MgAl3 (R-3m), (10-11) surface by DFT-r2SCAN => E_vac − EF 3.96 eV
Ag1 O4 Tl2 V1 (#15), temperature: 300 by Boltzmann equation in PET-MAD, on a structure that the potential relaxed and DFT didn't => mode-averaged relative phonon linewidth ⟨Γ/ω⟩ (MLFF + BTE, 300 K) 11.15 %
Mg4HgCd4S9 (P3m1), (11-20) surface by DFT-r2SCAN => ionization energy 6.00 eV
Be1 Ir4 Si2 (#123) by DFT-r2SCAN => formation enthalpy -0.72 eV per atom